Calculated properties

Cd2NiPaO6 [C2/m]
functional: HSE06
theoretical Eg (direct): 2.32 eV
theoretical SOC-corrected band gap: 2.08 eV

rutile osmium(IV) oxide
functional: r²SCAN
elastic stiffness C11: 346 GPa
elastic stiffness C12: 297 GPa
elastic stiffness C13: 223 GPa
elastic stiffness C33: 690 GPa
elastic stiffness C44: 116 GPa
elastic stiffness C66: 272 GPa

NbNiSe5 [Cmcm, no. 63]
functional: r2SCAN+rVV10
unsigned quadrupole coupling constant (QCC) of Nb: 19.7 MHz
maximum niobium nuclear quadrupole resonance (NQR) frequency: 3.26 MHz

Sr2Au2Sb [Immm, no. 71]
functional: r2SCAN+rVV10
elastic stiffness C11: 84.8 GPa
elastic stiffness C12: 40.0 GPa
elastic stiffness C13: 51.2 GPa
elastic stiffness C22: 75.7 GPa
elastic stiffness C23: 39.1 GPa
elastic stiffness C33: 77.1 GPa

Bi5Al3Br12 [R-3c, no. 167]
functional: r2SCAN+rVV10
density of states effective mass for electrons: 6.8 m_e
Nc at 300 K: 4.4e+20 cm⁻³
energy difference between the first and second conduction bands: 0.00 eV
hole eff. mass: 5.6 m_e
valence band DOS mass: 11 m_e
effective density of states in the valence band at 300 K: 8.9e+20 cm⁻³

Pt2Ga2O7 [Fd-3m, no. 227]
functional: HSE06
theoretical Eg (direct): 4.38 eV
theoretical SOC-corrected band gap: 4.25 eV
theoretical min. direct gap (incl. SOC): 4.25 eV

La6NiIr3 [P2_1/m, no. 11]
functional: r²SCAN
5d-projected electron count per La site in the occupied bands: 2.1
centre of gravity of the occupied La 5d states with respect to the Fermi energy: -2.25 eV
4f-projected electron count per La site in the occupied bands: 0.2
centre of gravity of the occupied La 4f states with respect to the Fermi energy: -2.16 eV
5d-projected electron count per Ir site in the occupied bands: 8.0
centre of gravity of the occupied Ir 5d states with respect to the Fermi energy: -2.71 eV

Tb3Co3Ga [Cmcm, no. 63]
functional: r²SCAN
compression modulus: 83 GPa